Simulation summary

r²SCAN+rVV10 predicts that BiCl6InNa2 [R3, rhombohedral] has an avg. Bader vol. (Na) of 9.2 Å^3, an avg. Bader vol. (Bi) of 21.1 Å^3, an avg. Bader vol. (In) of 31.4 Å^3 and an avg. Bader vol. (Cl) of 34.5 Å^3.
r²SCAN+U gives CuMg14O16Zn [Pmmm, orthorhombic] an avg. Bader vol. (Cu) of 8.7 Å^3, an avg. Bader vol. (Mg) of 4.5 Å^3, an avg. Bader vol. (Zn) of 8.5 Å^3 and an avg. Bader vol. (O) of 13.7 Å^3.
r²SCAN+rVV10 predicts that Ga2Po4Ra [I422, tetragonal] has an avg. Bader vol. (Ra) of 34.1 Å^3, an avg. Bader vol. (Ga) of 19.2 Å^3 and an avg. Bader vol. (Po) of 48.3 Å^3.
r²SCAN+rVV10 predicts that C20H12ClO2PS [P-1] has an avg. Bader vol. (C) of 10.6 Å^3, an avg. Bader vol. (H) of 6.8 Å^3, an avg. Bader vol. (P) of 16.1 Å^3, an avg. Bader vol. (O) of 14.4 Å^3, an avg. Bader vol. (S) of 21.5 Å^3 and an avg. Bader vol. (Cl) of 31.2 Å^3.
r²SCAN gives HfO7P2 [Pnnm, orthorhombic] an avg. Bader vol. (Hf) of 9.8 Å^3, an avg. Bader vol. (P) of 2.7 Å^3 and an avg. Bader vol. (O) of 17.4 Å^3.
r²SCAN gives La4Ru2Au [Cc] an avg. Bader vol. (La) of 24.7 Å^3, an avg. Bader vol. (Ru) of 29.5 Å^3 and an avg. Bader vol. (Au) of 32.6 Å^3.
r²SCAN gives BaCuGe3Sr [Fmmm, orthorhombic] an avg. Bader vol. (Ba) of 27.2 Å^3, an avg. Bader vol. (Sr) of 20.8 Å^3, an avg. Bader vol. (Cu) of 20.2 Å^3 and an avg. Bader vol. (Ge) of 27.9 Å^3.
r²SCAN predicts that Ba6PtS [R-3, rhombohedral] has an avg. Bader vol. (Ba) of 52.4 Å^3, an avg. Bader vol. (Pt) of 52.7 Å^3 and an avg. Bader vol. (S) of 38.8 Å^3.
r²SCAN predicts that As3W2 [P21/m, monoclinic] has an avg. Bader vol. (W) of 15.1 Å^3 and an avg. Bader vol. (As) of 20.1 Å^3.
r²SCAN predicts that Mg12PdIn3 [P4/mmm] has an avg. Bader vol. (Mg) of 10.0 Å^3, an avg. Bader vol. (Pd) of 56.7 Å^3 and an avg. Bader vol. (In) of 53.8 Å^3.
r²SCAN predicts that La2MgPd4Zn3 [P-4m2, tetragonal] has an avg. Bader vol. (La) of 22.6 Å^3, an avg. Bader vol. (Mg) of 6.8 Å^3, an avg. Bader vol. (Pd) of 24.2 Å^3 and an avg. Bader vol. (Zn) of 16.1 Å^3.
r²SCAN+U predicts that LaCoB5O10 [P21/c] has an avg. Bader vol. (La) of 17.3 Å^3, an avg. Bader vol. (Co) of 10.0 Å^3, an avg. Bader vol. (B) of 1.3 Å^3 and an avg. Bader vol. (O) of 12.6 Å^3.
r²SCAN predicts that CCr5Ge3 [P63/mcm, hexagonal] has an avg. Bader vol. (Cr) of 10.6 Å^3, an avg. Bader vol. (Ge) of 18.1 Å^3 and an avg. Bader vol. (C) of 9.9 Å^3.
r²SCAN+rVV10 gives C4H14Cl4N2Pd [P21/c] an avg. Bader vol. (N) of 12.6 Å^3, an avg. Bader vol. (H) of 4.6 Å^3, an avg. Bader vol. (Pd) of 16.9 Å^3, an avg. Bader vol. (C) of 8.1 Å^3 and an avg. Bader vol. (Cl) of 28.6 Å^3.
r²SCAN gives BiFO3S [P21/m, monoclinic] an avg. Bader vol. (Bi) of 18.5 Å^3, an avg. Bader vol. (S) of 14.5 Å^3, an avg. Bader vol. (O) of 16.3 Å^3 and an avg. Bader vol. (F) of 17.6 Å^3.
r²SCAN gives LiS3TlU [Cmcm, orthorhombic] an avg. Bader vol. (Li) of 3.4 Å^3, an avg. Bader vol. (Tl) of 31.5 Å^3, an avg. Bader vol. (U) of 19.9 Å^3 and an avg. Bader vol. (S) of 31.4 Å^3.
r²SCAN predicts that Fe [Cmcm, orthorhombic] has an avg. Bader vol. (Fe) of 12.2 Å^3.
r²SCAN predicts that CaF6K2Mg [P4/mmm, tetragonal] has an avg. Bader vol. (K) of 19.3 Å^3, an avg. Bader vol. (Ca) of 10.8 Å^3, an avg. Bader vol. (Mg) of 4.5 Å^3 and an avg. Bader vol. (F) of 15.7 Å^3.
r²SCAN gives Ge4La3Li4 [Immm, orthorhombic] an avg. Bader vol. (Li) of 3.7 Å^3, an avg. Bader vol. (La) of 24.6 Å^3 and an avg. Bader vol. (Ge) of 37.1 Å^3.
r²SCAN+rVV10 predicts that Cl8HfK2 [C2/m, monoclinic] has an avg. Bader vol. (K) of 21.5 Å^3, an avg. Bader vol. (Hf) of 11.4 Å^3 and an avg. Bader vol. (Cl) of 32.7 Å^3.
r²SCAN gives Sc2CuGa [Fm-3m] an avg. Bader vol. (Sc) of 11.8 Å^3, an avg. Bader vol. (Cu) of 21.8 Å^3 and an avg. Bader vol. (Ga) of 26.2 Å^3.
r²SCAN predicts that CuScSi [P-62m, hexagonal] has an avg. Bader vol. (Sc) of 10.8 Å^3, an avg. Bader vol. (Cu) of 14.8 Å^3 and an avg. Bader vol. (Si) of 20.7 Å^3.
r²SCAN predicts that CoHfPd2 [P4/mmm, tetragonal] has an avg. Bader vol. (Hf) of 12.4 Å^3, an avg. Bader vol. (Co) of 13.1 Å^3 and an avg. Bader vol. (Pd) of 17.1 Å^3.
r²SCAN gives La3Ni2Sn2 [Immm, orthorhombic] an avg. Bader vol. (La) of 25.3 Å^3, an avg. Bader vol. (Ni) of 20.6 Å^3 and an avg. Bader vol. (Sn) of 35.5 Å^3.
r²SCAN gives CaPPd3 [P4/nmm, tetragonal] an avg. Bader vol. (Ca) of 13.2 Å^3, an avg. Bader vol. (Pd) of 19.5 Å^3 and an avg. Bader vol. (P) of 16.4 Å^3.
r²SCAN+U predicts that Na6CuF8 [I4/mmm] has an avg. Bader vol. (Na) of 8.0 Å^3, an avg. Bader vol. (Cu) of 8.7 Å^3 and an avg. Bader vol. (F) of 16.4 Å^3.
r²SCAN predicts that PdRb2Rh2S4 [Fmmm, orthorhombic] has an avg. Bader vol. (Rb) of 27.5 Å^3, an avg. Bader vol. (Pd) of 18.7 Å^3, an avg. Bader vol. (Rh) of 19.1 Å^3 and an avg. Bader vol. (S) of 26.7 Å^3.
r²SCAN gives Gd3CuGeS7 [P63] an avg. Bader vol. (Gd) of 16.6 Å^3, an avg. Bader vol. (Cu) of 12.9 Å^3, an avg. Bader vol. (Ge) of 11.8 Å^3 and an avg. Bader vol. (S) of 25.1 Å^3.
r²SCAN+U predicts that IrMnO6Zn [P-31c, trigonal] has an avg. Bader vol. (Zn) of 8.9 Å^3, an avg. Bader vol. (Mn) of 6.5 Å^3, an avg. Bader vol. (Ir) of 10.6 Å^3 and an avg. Bader vol. (O) of 11.3 Å^3.
r²SCAN gives LaNiPtZn [R3m, rhombohedral] an avg. Bader vol. (La) of 22.3 Å^3, an avg. Bader vol. (Ni) of 16.5 Å^3, an avg. Bader vol. (Pt) of 24.4 Å^3 and an avg. Bader vol. (Zn) of 14.9 Å^3.
r²SCAN+rVV10 gives BaI8Sr3 [R-3m, rhombohedral] an avg. Bader vol. (Ba) of 29.3 Å^3, an avg. Bader vol. (Sr) of 20.8 Å^3 and an avg. Bader vol. (I) of 57.0 Å^3.
r²SCAN+rVV10 gives Ca2Cl9Cs3Sn [P-3m1, trigonal] an avg. Bader vol. (Cs) of 40.4 Å^3, an avg. Bader vol. (Ca) of 12.6 Å^3, an avg. Bader vol. (Sn) of 20.7 Å^3 and an avg. Bader vol. (Cl) of 34.6 Å^3.